* cubic Cs2GeF6(111)/trigonal Er2O2Se(0001) interface: r2SCAN+rVV10 work of separation W_sep 0.303 J/m², shortest interatomic distance across the interface 2.82 Å, interfacial dipole shift -1.08 eV
* Ru(0001) on CuAlO2(01−12) (delafossite structure): r2SCAN+rVV10 (remark: this method failed a lab check: a work of adhesion's change between two substrates) work of separation W_sep 1.61 J/m², effective work of adhesion min(W_sep, 2γ_metal) 1.61 J/m², equilibrium wetting angle θeq 120 degrees
* orthorhombic MoO3(100)/cubic PbSe(110) interface: r2SCAN+rVV10 work of separation W_sep 0.419 J/m², shortest interatomic distance across the interface 2.71 Å, interfacial dipole shift 2.17 eV
* P-3m1 MgCl2(0001) on P-3m1 CaCd2Sb2(0001): r2SCAN+rVV10 work of separation W_sep 0.216 J/m², shortest interatomic distance across the interface 3.26 Å, interfacial dipole shift -0.406 eV
* orthorhombic MoO3(100)/hexagonal InN(11-20) interface, fit 2: r2SCAN+rVV10 work of separation W_sep 0.406 J/m², shortest interatomic distance across the interface 2.26 Å, interfacial dipole shift 1.25 eV
* cubic KZnF3(100)/cubic KMgF3(100) interface: r2SCAN+rVV10 work of separation W_sep 1.38 J/m², shortest interatomic distance across the interface 1.98 Å, interfacial dipole shift -1.05 eV
* bcc Nb(100)/cubic SrO(100) interface: r2SCAN+rVV10 (remark: this method failed a lab check: work of separation) work of separation W_sep 1.41 J/m²
* Fm-3m NaBr(110) on P4/mmm K2PdCl4(201): r2SCAN+rVV10 work of separation W_sep 0.233 J/m², shortest interatomic distance across the interface 2.77 Å, interfacial dipole shift 0.176 eV
* Fd-3m TiW(100) [bcc (100)] on I4/mcm Ba3SiO5(001): r2SCAN+rVV10 (remark: this method failed a lab check: work of separation) work of separation W_sep 1.34 J/m²
* rhombohedral Bi2Se3(0001)/trigonal MgI2(0001) interface: r2SCAN+rVV10 work of separation W_sep 0.234 J/m², shortest interatomic distance across the interface 3.94 Å, interfacial dipole shift 0.112 eV
* Fm-3m Li2O(111) on R-3m LiCoO2(0001): r2SCAN+rVV10 work of separation W_sep 1.36 J/m², shortest interatomic distance across the interface 1.86 Å, interfacial dipole shift 1.20 eV
* InSe(0001) (P63/mmc)/orthorhombic Ag2BaSnSe4(010) interface: r2SCAN+rVV10 work of separation W_sep 0.205 J/m², shortest interatomic distance across the interface 3.48 Å, interfacial dipole shift -0.0683 eV
* fcc Pt(110)/B2 HoRh(110) interface, fit 2: r2SCAN+rVV10 work of separation W_sep 4.49 J/m², shortest interatomic distance across the interface 2.70 Å, ΔΦ (Pt relative to HoRh) 1.72 eV
* tetragonal NbPd3(001)/cubic SrTiO3(100) interface: r2SCAN+rVV10 (remark: this method failed a lab check: work of separation) work of separation W_sep 2.56 J/m²
* rock-salt MgO(100)/cubic ScNiSb(110) interface: r2SCAN+rVV10 work of separation W_sep 0.822 J/m², shortest interatomic distance across the interface 2.25 Å, interfacial dipole shift -1.85 eV
* hexagonal PtSb(10-10)/orthorhombic SrHfO3(001) interface: r2SCAN+rVV10 (remark: this method failed a lab check: work of separation) work of separation W_sep 0.672 J/m²
* cubic BaO(100)/γ-Bi2MoO6(110) interface, fit 2: r2SCAN+rVV10 work of separation W_sep 0.813 J/m², shortest interatomic distance across the interface 2.10 Å, interfacial dipole shift -1.66 eV
* antifluorite Li2O(111)/cubic CaF2(111) interface: r2SCAN+rVV10 work of separation W_sep 0.312 J/m², shortest interatomic distance across the interface 2.10 Å, interfacial dipole shift 0.0130 eV
* F-43m BAs(110) on P2/c ScTaO4(010): r2SCAN+rVV10 work of separation W_sep 0.446 J/m², shortest interatomic distance across the interface 1.46 Å, interfacial dipole shift 1.81 eV
* α-Al(100)/trigonal SrMg2Sb2(10-11) interface: r2SCAN+rVV10 (remark: this method failed a lab check: work of separation) work of separation W_sep 0.692 J/m²
* cubic ScN(100)/rhombohedral NaScO2(10-14) interface: r2SCAN+rVV10 work of separation W_sep 2.41 J/m², shortest interatomic distance across the interface 2.17 Å, interfacial dipole shift 1.05 eV
* rock-salt LiF(100)/cubic MgSe(100) interface: r2SCAN+rVV10 work of separation W_sep 0.403 J/m², shortest interatomic distance across the interface 2.22 Å, interfacial dipole shift -1.85 eV
* hexagonal InGaO3(0001)/monoclinic BiO2(100) interface: r2SCAN+rVV10 work of separation W_sep 1.13 J/m², shortest interatomic distance across the interface 1.84 Å, interfacial dipole shift 1.20 eV
* monoclinic Ga2O3(100)/cubic CoCr2O4(100) interface: r2SCAN+rVV10 work of separation W_sep 1.21 J/m², shortest interatomic distance across the interface 1.94 Å, interfacial dipole shift 0.245 eV
* P3121 AlPO4(0001) on P63/m AcBr3(10-10): r2SCAN+rVV10 work of separation W_sep 0.952 J/m², shortest interatomic distance across the interface 2.30 Å, interfacial dipole shift 0.787 eV
* orthorhombic LaRh(010)/cubic NaCl(100) interface: r2SCAN+rVV10 (remark: this method failed a lab check: work of separation) work of separation W_sep 0.780 J/m²
* face-centered cubic Ag(100)/tetragonal BaWO4(001) interface: r2SCAN+rVV10 (remark: this method failed a lab check: work of separation) work of separation W_sep 0.535 J/m²
* rock-salt KF(100)/cubic BeSe(100) interface, fit 2: r2SCAN+rVV10 work of separation W_sep 1.01 J/m², shortest interatomic distance across the interface 1.56 Å, interfacial dipole shift -3.71 eV
* hexagonal Ho(10-10)/cubic LiCl(100) interface: r2SCAN+rVV10 (remark: this method failed a lab check: work of separation) work of separation W_sep 0.583 J/m²
* cubic NaCl(100)/stannite Ag2ZnSnS4(001) interface: r2SCAN+rVV10 work of separation W_sep 0.429 J/m², shortest interatomic distance across the interface 2.98 Å, interfacial dipole shift -0.475 eV
* C2/m Ga2O3(100) on Pmc21 AlInN2(010) [wurtzite (10-10)]: r2SCAN+rVV10 work of separation W_sep 1.59 J/m², shortest interatomic distance across the interface 1.96 Å, interfacial dipole shift 0.310 eV
* cubic SrS(100)/orthorhombic SrCaSn(001) interface: r2SCAN+rVV10 work of separation W_sep 0.672 J/m², shortest interatomic distance across the interface 2.92 Å, interfacial dipole shift -0.675 eV